DFT results

## ordered Hf0.5Zr0.5O2 in No. 4, interstitial magnesium atom (Mg_{i}), alloy with an ordered atomic arrangement
DD-RSH-CAM results
distance from the Mg atom to its nearest neighbour, O (charge +2): 1.88 Å
distance from the Mg atom to its nearest neighbour, O (charge +1): 1.90 Å
distance from the Mg atom to its nearest neighbour, O (charge 0): 1.87 Å

## zirconia in No. 29, interstitial magnesium atom (Mg_{i})
DD-RSH-CAM results
distance from the Mg atom to its nearest neighbour, O (charge +2): 1.91 Å
distance from the Mg atom to its nearest neighbour, O (charge 0): 1.92 Å

## hafnon (hafnium silicate), interstitial magnesium atom (Mg_{i})
HSE06 results
distance from the Mg atom to its nearest neighbour, O (charge +2): 1.90 Å
distance from the Mg atom to its nearest neighbour, O (charge 0): 1.86 Å

## bromellite (beryllium oxide), interstitial magnesium atom (Mg_{i})
HSE06 results
distance from the Mg atom to its nearest neighbour, O (charge +2): 1.86 Å